compound  space group  case  method  remark  result
Os2Al3  I4/mmm  free-standing 0.66 nm thick (110) film, 3 atomic layers, 300 K, current along [1-1-1]  PBEsol + non-self-consistent spin-orbit coupling on rescaled r2SCAN geometries  not checked against measurements  ballistic conductance per unit width G/W 4.37 G₀/nm; Sharvin conductance per unit cross section G$_{Sh}$/A 0.514 ×10¹⁵ S/m²; bulk-normalized ballistic conductance per area 1.78; electrical conductivity normalized to the bulk value for the same constant relaxation time 1.22
W  Im-3m  free-standing 1.12 nm thick (110) film, 5 atomic layers, with 7 Cl atoms/nm² adsorbed in an ordered layer on the top face, 300 K, current along [1-1-1]  PBEsol on rescaled r2SCAN geometries  not checked against measurements; the adsorbed atoms are so close that they probably repel and overlap  ballistic conductance per unit width at E − E$_F$ = -0.2 eV 13.4 G₀/nm; ballistic conductance per unit width at E − E$_F$ = -0.1 eV 13.4 G₀/nm; ballistic conductance per unit width at E − E$_F$ = +0.1 eV 13.1 G₀/nm; ballistic conductance per unit width at E − E$_F$ = +0.2 eV 14.9 G₀/nm
TaC  Fm-3m  free-standing 2.9 nm thick (100) film, 13 atomic layers, 300 K, current along [001]  PBEsol on rescaled r2SCAN geometries  not checked against measurements  ballistic conductance per unit width at E − E$_F$ = -0.2 eV 31.0 G₀/nm; ballistic conductance per unit width at E − E$_F$ = -0.1 eV 32.8 G₀/nm; ballistic conductance per unit width at E − E$_F$ = +0.1 eV 36.2 G₀/nm; ballistic conductance per unit width at E − E$_F$ = +0.2 eV 37.4 G₀/nm
TaSi2  P6222  free-standing 0.78 nm thick (10-11) film, 20 atomic layers, both faces Si-terminated and cut 0.67 Å above the next Si layer, 300 K, current along [1-210]  r²SCAN  not checked against measurements  ballistic conductance per unit width at E − E$_F$ = -0.2 eV 2.57 G₀/nm; ballistic conductance per unit width at E − E$_F$ = -0.1 eV 2.50 G₀/nm; ballistic conductance per unit width at E − E$_F$ = +0.1 eV 1.51 G₀/nm; ballistic conductance per unit width at E − E$_F$ = +0.2 eV 1.96 G₀/nm
WC  P-6m2  free-standing 1.28 nm thick (0001) film, 9 atomic layers, both faces W-terminated, with 6.8 H atoms/nm² adsorbed in an ordered layer on the top face, 300 K, current along [1-100]  RPBE on rescaled r2SCAN geometries  not checked against measurements  ballistic conductance per unit width at E − E$_F$ = -0.2 eV 6.61 G₀/nm; ballistic conductance per unit width at E − E$_F$ = -0.1 eV 6.59 G₀/nm; ballistic conductance per unit width at E − E$_F$ = +0.1 eV 6.81 G₀/nm; ballistic conductance per unit width at E − E$_F$ = +0.2 eV 6.88 G₀/nm
CoSi (cobalt monosilicide)  P2$_1$3  unsupported (111) film with a thickness of 0.76 nm, made, 12 atomic layers, inequivalent faces, top face Co-terminated and cut 0.71 Å above the next Si layer, ordered F overlayer of 3 atoms/nm² on the top face, T = 300 K, transport along [1$\bar{2}$1]  RPBE on rescaled r2SCAN geometries  not checked against measurements; functionals differ widely on its moments  ballistic conductance per unit width at E − E$_F$ = -0.2 eV 1.56 G₀/nm; ballistic conductance per unit width at E − E$_F$ = -0.1 eV 1.66 G₀/nm; ballistic conductance per unit width at E − E$_F$ = +0.1 eV 3.56 G₀/nm; ballistic conductance per unit width at E − E$_F$ = +0.2 eV 2.61 G₀/nm
TaN (tantalum nitride)  P$\bar{6}$m2  unsupported (0001) film with a thickness of 1.3 nm, made, 9 atomic planes, Ta termination on each side, ordered O adsorption on the top surface at 6.7 atoms nm⁻², [11$\bar{2}$0] transport at 300 K  PBEsol + non-self-consistent spin-orbit coupling on rescaled r2SCAN geometries  not checked against measurements; a slightly lower magnetic state may exist  ballistic conductance per unit width G/W 7.44 G₀/nm; Sharvin conductance per unit cross section G$_{Sh}$/A 0.446 ×10¹⁵ S/m²; bulk-normalized ballistic conductance per area 23.5; electrical conductivity normalized to the bulk value for the same constant relaxation time 23.5
MoSi$_2$ (molybdenum disilicide)  I4/mmm  unsupported (101) film with a thickness of 1.19 nm, made, 12-atomic-layer slab, both surfaces Si-terminated, unrelaxed spacing of 0.99 Å to the subsurface Mo layer, ordered H adlayer (7.4 atoms/nm²) on the top surface, T = 300 K, transport along [010]  RPBE on rescaled r2SCAN geometries  not checked against measurements  ballistic conductance per unit width at E − E$_F$ = -0.2 eV 6.52 G₀/nm; ballistic conductance per unit width at E − E$_F$ = -0.1 eV 5.79 G₀/nm; ballistic conductance per unit width at E − E$_F$ = +0.1 eV 4.46 G₀/nm; ballistic conductance per unit width at E − E$_F$ = +0.2 eV 4.31 G₀/nm
Mo (molybdenum)  Im$\bar{3}$m  unsupported (110) film with a thickness of 2.9 nm, made, 13-atomic-layer slab, ordered F adsorption on the top side at a coverage of 7.1 × 10¹⁴ atoms/cm², conduction along [001] at 300 K  r²SCAN  not checked against measurements  ballistic conductance per unit width G/W 38.9 G₀/nm; Sharvin conductance per unit cross section G$_{Sh}$/A 1.04 ×10¹⁵ S/m²; bulk-normalized ballistic conductance per area 0.845; electrical conductivity normalized to the bulk value for the same constant relaxation time 0.699; ballistic conductance relative to the clean film along the same crystal direction 0.816
ScAl  Pm$\bar{3}$m  unsupported (110) film with a thickness of 0.72 nm, made, conduction along [001] at 300 K, 3 atomic planes thick  RPBE on rescaled r2SCAN geometries  not checked against measurements  ballistic conductance per unit width at E − E$_F$ = -0.2 eV 6.04 G₀/nm; ballistic conductance per unit width at E − E$_F$ = -0.1 eV 6.24 G₀/nm; ballistic conductance per unit width at E − E$_F$ = +0.1 eV 5.39 G₀/nm; ballistic conductance per unit width at E − E$_F$ = +0.2 eV 4.15 G₀/nm
AuAl2  Fm-3m  free-standing 0.64 nm thick (110) film, 3 atomic layers, 300 K, current along [1-10]  RPBE on rescaled r2SCAN geometries  not checked against measurements  ballistic conductance per unit width at E − E$_F$ = -0.2 eV 6.12 G₀/nm; ballistic conductance per unit width at E − E$_F$ = -0.1 eV 6.19 G₀/nm; ballistic conductance per unit width at E − E$_F$ = +0.1 eV 6.15 G₀/nm; ballistic conductance per unit width at E − E$_F$ = +0.2 eV 6.48 G₀/nm
PdSi (palladium monosilicide)  Pnma  unsupported (010) film with a thickness of 0.86 nm, made, conduction along [100] at 300 K, 5 atomic planes thick  PBEsol on rescaled r2SCAN geometries  not checked against measurements  ballistic conductance per unit width G/W 5.55 G₀/nm; Sharvin conductance per unit cross section G$_{Sh}$/A 0.502 ×10¹⁵ S/m²; bulk-normalized ballistic conductance per area 0.830; electrical conductivity normalized to the bulk value for the same constant relaxation time 0.419
Al$_3$Ir  P6$_3$/mmc  unsupported (0001) film with a thickness of 1.93 nm, made, 15 atomic planes, both surfaces ending in Al 1.32 Å above the adjacent Al/Ir plane as cut, [1$\bar{1}$00] transport direction, at 300 K  RPBE on rescaled r2SCAN geometries  not checked against measurements  ballistic conductance per unit width at E − E$_F$ = -0.2 eV 8.92 G₀/nm; ballistic conductance per unit width at E − E$_F$ = -0.1 eV 8.41 G₀/nm; ballistic conductance per unit width at E − E$_F$ = +0.1 eV 8.63 G₀/nm; ballistic conductance per unit width at E − E$_F$ = +0.2 eV 8.32 G₀/nm
Os (osmium)  P6$_3$/mmc  unsupported (11$\bar{2}$0) film with a thickness of 3.01 nm, made, conduction along [0001] at 300 K, 22 atomic planes thick  PBEsol + non-self-consistent spin-orbit coupling on rescaled r2SCAN geometries  not checked against measurements; functionals differ widely on its moments  ballistic conductance per unit width G/W 32.2 G₀/nm; Sharvin conductance per unit cross section G$_{Sh}$/A 0.829 ×10¹⁵ S/m²; bulk-normalized ballistic conductance per area 0.595; electrical conductivity normalized to the bulk value for the same constant relaxation time 0.378
Al$_3$Hf  I4/mmm  unsupported (001) film with a thickness of 1.11 nm, made, D0₂₂ structure, 5 atomic layers, Al-terminated on both faces, 300 K, current along [010]  PBEsol on rescaled r2SCAN geometries  not checked against measurements  ballistic conductance per unit width G/W 6.64 G₀/nm; Sharvin conductance per unit cross section G$_{Sh}$/A 0.466 ×10¹⁵ S/m²; bulk-normalized ballistic conductance per area 0.894; electrical conductivity normalized to the bulk value for the same constant relaxation time 0.700
Ni (nickel)  Fm$\bar{3}$m  unsupported (111) film with a thickness of 0.2 nm, made, 1 monolayer, 300 K, transport along [1$\bar{2}$1]  r2SCAN on rescaled PBEsol geometries  not checked against measurements  ballistic conductance per unit width at E − E$_F$ = -0.2 eV 6.26 G₀/nm; ballistic conductance per unit width at E − E$_F$ = -0.1 eV 6.48 G₀/nm; ballistic conductance per unit width at E − E$_F$ = +0.1 eV 6.96 G₀/nm; ballistic conductance per unit width at E − E$_F$ = +0.2 eV 6.65 G₀/nm
TiN  Fm-3m  free-standing 1.06 nm thick (100) film, 5 atomic layers, with 5.6 Cl atoms/nm² adsorbed in an ordered layer on the top face, 300 K, current along [011]  PBEsol on rescaled r2SCAN geometries  not checked against measurements  ballistic conductance per unit width G/W 15.5 G₀/nm; Sharvin conductance per unit cross section G$_{Sh}$/A 1.14 ×10¹⁵ S/m²; bulk-normalized ballistic conductance per area 0.902; electrical conductivity normalized to the bulk value for the same constant relaxation time 0.780; ballistic conductance relative to the clean film along the same crystal direction 0.880
Re (rhenium)  P6$_3$/mmc  unsupported (10$\bar{1}$0) film with a thickness of 0.72 nm, made, 6 atomic planes, top and bottom Re-terminated and truncated 0.80 Å above the next plane, [0001] transport at 300 K  RPBE on rescaled r2SCAN geometries  not checked against measurements  ballistic conductance per unit width G/W 9.97 G₀/nm; Sharvin conductance per unit cross section G$_{Sh}$/A 1.07 ×10¹⁵ S/m²; bulk-normalized ballistic conductance per area 0.717; electrical conductivity normalized to the bulk value for the same constant relaxation time 0.402
TiSi$_2$ (titanium disilicide)  Fddd  unsupported (111) film with a thickness of 0.87 nm, made, a < b < c setting, 14 atomic layers, Si-terminated on both faces with the cut 0.28 Å above the next Si layer, ordered F adlayer of 4.4 atoms/nm² on the top face, 300 K, current along [10$\bar{1}$]  PBEsol on rescaled r2SCAN geometries  not checked against measurements  ballistic conductance per unit width at E − E$_F$ = -0.2 eV 3.77 G₀/nm; ballistic conductance per unit width at E − E$_F$ = -0.1 eV 3.87 G₀/nm; ballistic conductance per unit width at E − E$_F$ = +0.1 eV 3.71 G₀/nm; ballistic conductance per unit width at E − E$_F$ = +0.2 eV 3.43 G₀/nm
CuAl$_2$ (copper dialuminide)  I4/mcm  unsupported (110) film with a thickness of 3.11 nm, made, 29-layer slab, Al-terminated on both sides, outermost Al–Al interlayer spacing 1.35 Å before relaxation, ordered F adlayer on the top surface at 4.9 atoms/nm², transport along [001] at 300 K  r²SCAN  not checked against measurements  ballistic conductance per unit width G/W 27.1 G₀/nm; Sharvin conductance per unit cross section G$_{Sh}$/A 0.675 ×10¹⁵ S/m²; bulk-normalized ballistic conductance per area 0.605; electrical conductivity normalized to the bulk value for the same constant relaxation time 0.458; ballistic conductance relative to the clean film along the same crystal direction 0.766
OsSi (osmium monosilicide)  Pm$\bar{3}$m  unsupported (110) film with a thickness of 2.91 nm, made, conduction along [1$\bar{1}$0] at 300 K, 14 atomic planes thick  r²SCAN  not checked against measurements  ballistic conductance per unit width G/W 14.6 G₀/nm; Sharvin conductance per unit cross section G$_{Sh}$/A 0.389 ×10¹⁵ S/m²; bulk-normalized ballistic conductance per area 0.851; electrical conductivity normalized to the bulk value for the same constant relaxation time 0.566
PtAl2  Fm-3m  free-standing 1.08 nm thick (100) film, 7 atomic layers, both faces Al-terminated, 300 K, current along [011]  RPBE on rescaled r2SCAN geometries  not checked against measurements  ballistic conductance per unit width at E − E$_F$ = -0.2 eV 10.2 G₀/nm; ballistic conductance per unit width at E − E$_F$ = -0.1 eV 10.3 G₀/nm; ballistic conductance per unit width at E − E$_F$ = +0.1 eV 9.27 G₀/nm; ballistic conductance per unit width at E − E$_F$ = +0.2 eV 10.1 G₀/nm
Pt  Fm-3m  free-standing 1.13 nm thick (111) film, 5 atomic layers, with 7.5 N atoms/nm² adsorbed in an ordered layer on the top face, 300 K, current along [10-1]  PBEsol + non-self-consistent spin-orbit coupling  not checked against measurements  ballistic conductance per unit width at E − E$_F$ = -0.2 eV 16.6 G₀/nm; ballistic conductance per unit width at E − E$_F$ = -0.1 eV 16.5 G₀/nm; ballistic conductance per unit width at E − E$_F$ = +0.1 eV 13.8 G₀/nm; ballistic conductance per unit width at E − E$_F$ = +0.2 eV 12.2 G₀/nm
HfN (hafnium nitride)  Fm$\bar{3}$m  unsupported (110) film with a thickness of 1.75 nm, made, conduction along [1$\bar{1}$0] at 300 K, 11 atomic planes thick  PBEsol on rescaled r2SCAN geometries  not checked against measurements  ballistic conductance per unit width at E − E$_F$ = -0.2 eV 19.7 G₀/nm; ballistic conductance per unit width at E − E$_F$ = -0.1 eV 19.5 G₀/nm; ballistic conductance per unit width at E − E$_F$ = +0.1 eV 21.0 G₀/nm; ballistic conductance per unit width at E − E$_F$ = +0.2 eV 20.2 G₀/nm